Computed values

VOBr2 (space group Immm), sheet, 3 layers by r2SCAN+D3(BJ) => net moment 0.25 μB per atom
Pu3Ga (space group Pm-3m), (111) surface, 7.7 Å film by r2SCAN meta-GGA (remark: not the ground state) => net moment 4.38 μB per atom
ZrMn2B2 (space group I4/mmm), (100) surface, 8.4 Å film by r2SCAN meta-GGA => net moment 0.88 μB per atom
tetragonal Zr$_2$Ti$_2$CrN$_5$ (space group I4/mmm) by r2SCAN+rVV10 => net moment 0.29 μB per atom
cubic Np$_4$As$_3$P (space group Im-3m) by DFT (PBEsol) => net moment 1.95 μB per atom
monoclinic MnCu$_2$Zn$_6$ (space group C2/m) by DFT (PBEsol) (remark: not the ground state) => net moment 0.35 μB per atom
orthorhombic Fe$_5$Co$_6$Ga(001) surface (space group Immm), t$_{film}$ = 6.0 Å by DFT (PBEsol) => net moment 1.90 μB per atom
Hf$_4$Ru$_3$Ir, (100)-oriented slab, ~11 Å slab cut parallel to {110} of the cubic parent structure, with Fe occupying the outermost Ru sites by mBEEF => net moment 0.14 μB per atom
HfZrVTe6 (space group Cm) by DFT-LDA => net moment 0.17 μB per atom
perovskite ScCrO$_3$(001) surface, t$_{film}$ = 10.0 Å by r2SCAN meta-GGA (remark: not the ground state) => net moment 0.60 μB per atom
C14 TiZn2 (space group P63/mmc), (10-10) surface, 4.3 Å film by HSE06 hybrid DFT => net moment 0.61 μB per atom
tetragonal YMnFeGe$_2$(100) surface (space group I-4m2), t$_{film}$ = 5.8 Å by HSE06 hybrid DFT => net moment 1.19 μB per atom
orthorhombic U$_2$TlSe$_6$(100) surface (space group Immm), t$_{film}$ = 7.8 Å by DFT-LDA => net moment 0.45 μB per atom
rhombohedral Co$_2$Pd$_3$Ni$_2$(11-20) surface (space group R3m), t$_{film}$ = 6.5 Å by DFT (PBEsol) => net moment 0.90 μB per atom
Fe2MnGeN (space group I4/mcm), (100) surface, 5.1 Å film by r2SCAN meta-GGA (remark: not the ground state) => net moment 1.69 μB per atom
Gd2Te3 (space group Pnma) by LDA+U => net moment 2.80 μB per atom
tetragonal SrMnSb$_2$(101) surface (space group P4/nmm), t$_{film}$ = 12.2 Å by mBEEF (remark: not the ground state) => net moment 0.83 μB per atom
rhombohedral Fe$_2$PtNi(11-20) surface (space group R-3m), t$_{film}$ = 6.5 Å by HSE12s => net moment 2.04 μB per atom
VAl2Fe (space group Fmmm) by PBEsol+SOC => net moment 0.84 μB per atom
tetragonal KReCl$_4$F$_2$ (space group I4/mmm) by r2SCAN meta-GGA => net moment 0.25 μB per atom
cubic V$_4$SbSe$_8$ (space group F-43m) by HISS => net moment 0.62 μB per atom
cubic MnAuCuAl (space group F-43m) by SOGGA => net moment 0.91 μB per atom
tetragonal MnCo$_8$(001) surface (space group I4/mmm), t$_{film}$ = 6.9 Å by r2SCAN meta-GGA => net moment 2.09 μB per atom
monoclinic Co$_2$PtNi$_3$Al$_6$(100) surface (space group P2/m), t$_{film}$ = 12.2 Å by r2SCAN+rVV10 => net moment 0.18 μB per atom